Simulation summary

Crystal & Case & Functional & Remark & Offset ΔQ of the potential energy curve minima for charge states -1 and -2 [amu^½ Å] & Largest shift in atomic position between the relaxed -1 and -2 charge states [Å] \\
\hline
monoclinic hafnium oxide & (Ca_Hf–Fᵢ) defect complex, total magnetic moment 0 μB for q = -1 and 1 μB for q = -2 & DFT (r2SCAN) & the same atoms are lower as another defect; it has rearranged away from the named sites; one charge is never the lowest (negative U) & 4.24 & 0.52 \\